DFT results

MgTi2CoIr2Ga2 (P-4m2, tetragonal)
functional: r2SCAN meta-GGA
modulus of rigidity (G): 73.5 GPa
E-modulus: 194 GPa
lateral contraction ratio ν: 0.32
ρ_calc: 10.2 g/cm^3
B: 177 GPa
elastic anisotropy (universal index): 2.0